Within GGA-PBEsol, a (010)-oriented Au2GeBi2 surface (P-1) (film 12.0 angstroms in thickness) is found to have an E_surf of 0.64 J/m².

A (10-10)-oriented surface of Ir-Co-Ni-Ga compound IrCo2NiGa4 (R-3m) (film 4.7 angstroms in thickness) was studied in HSE (remark: doubtful: it includes the strain energy of another functional's geometry), where its E_surf equals 1.48 J/m².

a (100)-oriented Ti3CN2 surface (P4/nmm) (film 9.0 angstroms in thickness) was studied in GGA-PBEsol, where its E_surf equals 3.34 J/m².

Within HISS, the (11-20) surface of BaIrSbO6 (P312) (8.0 Å film) (remark: doubtful: the run may have ended in a false, metastable or unconverged electronic or spin state) is found to have an E_surf of 1.09 J/m².

a (11-20)-oriented Hf6NO surface (R-3) (film 11.0 angstroms in thickness) was studied in HSE (remark: doubtful: it includes the strain energy of another functional's geometry), where its E_surf equals 2.69 J/m².

Within DFT-LDA, a (11-20)-oriented surface of sodium rhodium sulfide (NaRhS2) (P-3m1) (film 3.6 angstroms in thickness) (remark: doubtful: it includes the strain energy of another functional's geometry) is found to have an E_surf of 0.92 J/m².

Within GGA-PBEsol, a (101)-oriented surface of Y-Sc-Cu compound Y4ScCu5 (P4/mmm) (film 13.3 angstroms in thickness) is found to have an E_surf of 1.56 J/m².

Within MACE-MPA-0 (machine-learned potential), the (110) surface of MgSc2Ir (Fm-3m) (7.0 Å film) is found to have an E_surf of 1.05 J/m².

A (10-10)-oriented surface of francium thorium iodide (Fr2ThI6) (P-3m1) (film 7.3 angstroms in thickness) was studied in GGA-PBEsol, where its E_surf equals 0.07 J/m².

Within HISS, a (100)-oriented orthorhombic SrNbO3 surface (film 8.5 angstroms in thickness) (remark: doubtful: it includes the strain energy of another functional's geometry) is found to have an E_surf of 1.38 J/m².

A (11-20)-oriented surface of cadmium zinc oxide (Cd4ZnO5) (R3m) (film 5.2 angstroms in thickness) was studied in MACE-MPA-0 (machine-learned potential), where its E_surf equals 0.70 J/m².

Within r²SCAN, a (110)-oriented surface of Fe-Ir-Co compound FeIrCo4 (Pmmm) (film 8.2 angstroms in thickness) (remark: not the ground state; doubtful: it includes the strain energy of another functional's geometry) is found to have an E_surf of 2.14 J/m².

The (11-20) surface of Hg3Zn2Te5 (R3m) (6.7 Å film) was studied in N12 (remark: doubtful: it includes the strain energy of another functional's geometry), where its E_surf equals 0.12 J/m².

A (010)-oriented surface of calcium iridium boride (CaIr2B2) (Fddd) (film 9.2 angstroms in thickness) was studied in HSE (remark: doubtful: it includes the strain energy of another functional's geometry), where its E_surf equals 2.12 J/m².

A (100)-oriented surface of zirconium tungsten silicide (Zr2WSi2) (P4/mbm) (film 13.3 angstroms in thickness) was studied in PET-OMat-S (machine-learned potential), where its E_surf equals 2.38 J/m².

a (11-20)-oriented LuTeH surface (P-6m2) (film 7.7 angstroms in thickness) was studied in r²SCAN, where its E_surf equals 0.73 J/m².